L10 NiFe; BLYP; density of states within about 0.2 eV of the Fermi level: 0.648 states/eV per atom; mean Fermi velocity: 4.693 10⁵ m/s; spin polarisation near the Fermi level: -54.00 %; largest spin moment on one atom: 2.726 μB; vs measured: Fe0.5Ni0.5 (alloy, Fm-3m): ordered moment = 2.54 μB (single crystal, for Fe, 300 K, disordered, neutron scattering)
monoclinic Fe2CoCu in P2/m; DFT (PBEsol); density of states within about 0.2 eV of the Fermi level: 0.872 states/eV per atom; mean Fermi velocity: 2.938 10⁵ m/s; spin polarisation near the Fermi level: -54.00 %; largest spin moment on one atom: 2.556 μB